O-site N with added H close to the a-Al2O3/a-InGa3Zn2O8 interface, at a depth of 0.2 Å in amorphous InGa3Zn2O8 from interface 1 | r²SCAN (remark: one site in one model; includes a wider rearrangement of the stack; the passivant doesn't stay bonded at the defect; not checked against measurements) | binding energy E_b referenced to an isolated H atom, positive for a bound state, with the defect charge unchanged at +2: 3.29 eV
O vacancy with added H near the Al2SiO5/GaN(0001) interface, GaN(0001)/a-Al2SiO5, Ga face, interface 1, distance 0.8 Å into a-Al2SiO5 | HISS (remark: one site in one model; not checked against measurements) | binding energy E_b referenced to an isolated H atom, positive for a bound state, with the defect charge unchanged at +1: 3.59 eV | binding energy with respect to free atomic hydrogen for a Fermi level at the GaN conduction-band edge (positive means favourable): 2.82 eV
an Al vacancy with added H near the interface of amorphous Al2O3 on amorphous InGaZnO4, 1.8 Å into the amorphous Al2O3 from interface 1 | HISS (remark: one site in one model; not checked against measurements) | binding energy E_b referenced to an isolated H atom, positive for a bound state, with the defect charge unchanged at -1: 4.85 eV
As on Ga's site with added H near the interface of Al2O3 on cation-terminated In0.5Ga0.5As(001), 9.3 Å into the In0.5Ga0.5As from interface 2, the lower cation-terminated (001) face of In0.5Ga0.5As against Al2O3 | HISS (remark: one site in one model; the passivant doesn't stay bonded at the defect; not checked against measurements) | binding energy E_b referenced to an isolated H atom, positive for a bound state, with the defect charge unchanged at +1: 2.19 eV | energy gain upon attaching an isolated hydrogen atom with the electron chemical potential at the VBM of In0.5Ga0.5As: 1.91 eV | hydrogen binding energy referenced to the isolated atom (Fermi energy at the center of the In0.5Ga0.5As bandgap, positive if favorable): 2.19 eV | binding energy with respect to free atomic hydrogen for a Fermi level at the In0.5Ga0.5As conduction-band edge (positive means favourable): 1.97 eV
O dangling bond (backed by one Hf) with added H near the interface of amorphous HfO2 on monolayer WS2, at a depth of 2.0 Å in amorphous HfO2 from interface 1 | HSE06+D3(BJ) (remark: one site in one model; a lower structure may be missing; not checked against measurements) | binding energy E_b referenced to an isolated H atom, positive for a bound state, with the defect charge unchanged at 0: 5.32 eV | ΔE_b (positive if bound) vs. a free H atom, E_F = E_v of monolayer WS2: 4.85 eV | E_b (>0 bound, free H atom reference) at midgap E_F in ML WS2: 4.69 eV | binding energy (positive if bound) relative to a free H atom, Fermi level at the CBM of monolayer WS2: 3.66 eV
S replacing one Si atom near the interface of the Si3N4/Si(001) stack after H addition, 3.3 Å on the silicon side of interface no. 1 | r²SCAN (remark: one site in one model; not checked against measurements) | binding energy E_b referenced to an isolated H atom, positive for a bound state, with the defect charge unchanged at +2: 1.21 eV | binding energy E_b referenced to an isolated H atom, positive for a bound state, with the defect charge unchanged at +1: 2.70 eV | binding energy relative to an isolated H atom with the Fermi level at the Si valence band maximum (positive = bound): 2.07 eV | binding energy relative to an isolated H atom with the Fermi level at Si midgap (positive = bound): 2.45 eV
H-decorated O vacancy near the interface of amorphous Hf0.5Zr0.5O2 on amorphous SiO2, at a depth of 0.3 Å in amorphous Hf0.5Zr0.5O2 from interface 1 | HISS (remark: one site in one model; a lower structure may be missing; the passivant doesn't stay bonded at the defect; includes a wider rearrangement of the stack; not checked against measurements) | binding energy E_b referenced to an isolated H atom, positive for a bound state, with the defect charge unchanged at +2: 0.29 eV | binding energy E_b referenced to an isolated H atom, positive for a bound state, for the Fermi level at the valence band maximum of amorphous Hf0.5Zr0.5O2: 5.81 eV | E_b(H) at E_F = midgap of a-Hf0.5Zr0.5O2 (vs. free H atom, E_b > 0 means bound): 2.76 eV
In-site Zn with added H close to the a-HfO2/a-In2O3 interface, at a depth of 3.1 Å in amorphous In2O3 from interface 1 | r²SCAN (remark: one site in one model; includes a wider rearrangement of the stack; not checked against measurements) | binding energy E_b referenced to an isolated H atom, positive for a bound state, with the defect charge unchanged at +2: 5.16 eV | binding energy E_b referenced to an isolated H atom, positive for a bound state, for the Fermi level at the valence band maximum of amorphous In2O3: 5.16 eV
B on Si's site with added H near the interface of Si4O5N2 on Si(001), 1.1 Å into the Si from interface 1 | r²SCAN (remark: one site in one model; includes a wider rearrangement of the stack; not checked against measurements) | binding energy E_b referenced to an isolated H atom, positive for a bound state, with the defect charge unchanged at +1: 0.47 eV
near-interface V_O–H complex for SiO2 on polar-face 4H-SiC, 2.6 Å into a-SiO2 from interface 1, SiO2/4H-SiC(0001) (Si face) | r²SCAN (remark: one site in one model; the carrier is trapped on other atoms nearby; the passivant doesn't stay bonded at the defect; not checked against measurements) | binding energy E_b referenced to an isolated H atom, positive for a bound state, with the defect charge unchanged at +1: 3.48 eV